When a surface Al atom (bonded to 6 Al, and to Cl of the adsorbate; 0.3 Å above the adsorbate-free surface's top heavy atom) beside the adsorbed product of the step BCl3 → BCl2* + Cl* on bare Al(111) slab (surface coverage 0.91 nm⁻²) is calculated with r2SCAN+rVV10 (remark: the product may have lower forms), the Al-Al bond length (min) is 2.82 Å, the longest Al–Al bond length is 2.88 Å and the surface–adsorbate Al–Cl bond length is 2.19 Å.